First-principles data

formula & symmetry & system & theory & remark & top zone-centre optical mode [1/cm] \\
\hline
Hf$_{2}$HgI$_{2}$Br$_{2}$ & C2/m & constrained to the Ti$_{2}$HgI$_{2}$Br$_{2}$ lattice & r²SCAN & without LO-TO splitting & 199 \\
TiV & Pm-3m & - & GGA-PBEsol & not the ground state; doubtful; without LO-TO splitting & 239 \\
LiCaAs & P4/nmm & - & PET-MAD-S 1.6 (machine-learned potential) & without LO-TO splitting & 375 \\
MgAl$_{2}$GeN$_{4}$ & I$\bar{4}$2m & - & PET-MAD-S 1.6 (machine-learned potential) & without LO-TO splitting & 735 \\
Sc$_{2}$TiSnO$_{7}$ & Cm & - & GGA-PBEsol & without LO-TO splitting & 925 \\
CaVBr$_{5}$Cl & P1 & - & rVV10 & without LO-TO splitting & 278 \\
Ti$_{2}$GaSn & I$\bar{4}$m2 & - & PET-OMat-S (machine-learned potential) & without LO-TO splitting & 272 \\
ordered Mg$_{0.125}$Zn$_{0.875}$O & P3m1 & (0001)-plane biaxial strain: +3%, cell clamped out of plane & r²SCAN & without LO-TO splitting & 509 \\
ordered Cs$_{0.5}$Na$_{0.5}$MgSb & P4mm & - & GGA-PBEsol & without LO-TO splitting & 267 \\
ordered Ga$_{0.5}$Al$_{0.5}$P & Cm & - & GGA-PBEsol & without LO-TO splitting & 435 \\
Rb2AuBi & Cmcm & on the lattice of Rb2AgBi & r²SCAN & without LO-TO splitting & 144 \\
Ca2Rh3Sb & R-3m & - & GGA-PBEsol & without LO-TO splitting & 275 \\
KIn3Br4 & Cmmm & - & r²SCAN & without LO-TO splitting & 120 \\
Hf$_{2}$MnRh & P4/mmm & - & HSE & without LO-TO splitting & 255 \\
AlTaO$_{4}$ & C2/c & - & GGA-PBEsol & without LO-TO splitting & 801 \\
CuNiGaAl & P4mm & - & HSE & without LO-TO splitting & 318 \\